Task: estimate the r²SCAN result for HfSnSi4Ge6 (space group C222).
Answer: electron effective mass m* 0.23 m0

Task: estimate the PBEsol result for Pb2ZrTiO6 (space group I4mm) (remark: doubtful).
Answer: electron effective mass m* 0.82 m0

Q: What does rVV10 give for Ca2TiSnO6 (space group P4mm)?
A: The electron effective mass m* is 0.44 m0.

Q: What does PBEsol give for InScZnO4 (space group R3m) (in the InGaZnO4 lattice)?
A: The electron effective mass m* is 0.28 m0.

Task: estimate the PBEsol result for Ta3VO10 (space group Pm) (at p = 20 GPa) (remark: doubtful).
Answer: electron effective mass m* 1.95 m0

Task: estimate the PBE result for Hf2N2O (space group Cmc21).
Answer: electron effective mass m* 0.86 m0

Task: estimate the GLLB-SC result for a sheet of Bi4S3Te3 (+0.8% biaxial strain in its plane).
Answer: electron effective mass m* 0.16 m0

Q: What does LDA give for cubic In2O3?
A: The electron effective mass m* is 0.15 m0.
Measurements on it find an electron mass of 0.3 m_e (crystalline).